Calculated properties

crystal, case, functional, remark, result
bare Si(100) slab with p(2×2) dimer buckling, "surface Si atom (bonded to 3 Si, and to C of the adsorbate; 0.2 Å below the adsorbate-free surface's top heavy atom) beside reacted GaEt3 (split into C4H10Ga (on Si) and C2H5 (on Si)), adsorption density 0.85 nm⁻²", HSE06 ΔSCF on r²SCAN+rVV10 geometries, "its lab check passed, but had no case like this; other products may be lower", "Si 2p3/2 core ionization energy (relative to the vacuum level of the surface with no adsorbate, calibrated using one experimental peak) 104.67 eV; Si 2p3/2 core-level shift with respect to the substrate line 0.38 eV"
perovskite SrTiO3 with 1 Ga for Ti and 1 interstitial H in 4 formula units, "lowest arrangement found, stress-free, space group Pm, pseudocubic axes a ≤ b ≤ c, single domain at 0 K and fixed strain", r²SCAN+rVV10 with PBEsol's Born charges and ε∞, "this method missed its lab check; the cell is polar, so this may be a frozen ferroelectric's response; omits the quantum motion that keeps real SrTiO3 non-polar", large-signal permittivity along b over ±1 MV/cm 104; ΔPb from 0 to 1 MV/cm (E ∥ b) 9.15 μC/cm2; energy-storage density W at E = 1 MV/cm (E ∥ b) 3.48 J/cm³